| crystal | symmetry | system | theory | theoretical energy band gap [eV] |
|---|---|---|---|---|
| BaBi₂O₄ | C2/m, monoclinic | (100) plane strained biaxially by +1.2% | DFT-LDA | 2.1 |